Crystal  Case  Functional  Thermodynamic threshold (T = 0 K) [eV]
the gas-phase dissociative ionization e⁻ + CF3CH2CH3 → CF3 + C2H5⁺ + 2 e⁻  parent molecule: 1,1,1-trifluoropropane  ωB97M-V//ωB97X-D3(BJ)  12.36